Mg2ZnCdHg2Te6 in Pmm2, 1/1 superlattice | PET-OMAD-S (machine-learned potential) | formation energy -0.44 eV/atom
TaNb2C3 in Cm | MACE-MPA-0 (machine-learned potential) | formation energy -0.22 eV/atom
bismuth selenide (Bi2Se3), 2D form | PBE+D3 | formation energy -0.34 eV/atom
L10 NiPd, 1/1 superlattice | PET-OMat-S (machine-learned potential) | formation energy 0.02 eV/atom
BAlAs2 in P3m1 | PET-OMat-S (machine-learned potential) | formation energy 0.00 eV/atom
Hf2Zr2CN3 in C2/m, 2 + 2 superlattice | vdW-DF-cx | formation energy -1.95 eV/atom
PtRuNi2Ge4 in Pm | PBEsol (remark: doubtful: it relaxed to a cell whose proportions differ from the given one's by over 8%) | formation energy -0.32 eV/atom
MgCdSi2P4 in I-4 | MACE-MPA-0 (machine-learned potential) | formation energy -0.33 eV/atom
WMo2 in Fmmm | rVV10 (remark: doubtful: it includes the strain energy of another functional's geometry) | formation energy 0.01 eV/atom
Cd3ZnS2TeSe in Pm, 1/1 superlattice | PET-MAD-S 1.6 (machine-learned potential) | formation energy -0.76 eV/atom
Ta2MoWN4 in P-6m2, 2/2 superlattice | LDA (remark: doubtful: it includes the strain energy of another functional's geometry) | formation energy -1.31 eV/atom
TaWSe4 in P-6m2 | PBE (remark: doubtful: it includes the strain energy of another functional's geometry) | formation energy -0.66 eV/atom
CdZnTe2 in I-42d | PET-OMat-S (machine-learned potential) | formation energy -0.47 eV/atom
PbHgTe2, 2D form | rev-vdW-DF2 | formation energy 0.02 eV/atom
LaCo2Ge2 in I4/mmm | vdW-DF-C09 | formation energy -0.59 eV/atom
KLaHf2O6 in P4/mmm | PBEsol | formation energy -3.40 eV/atom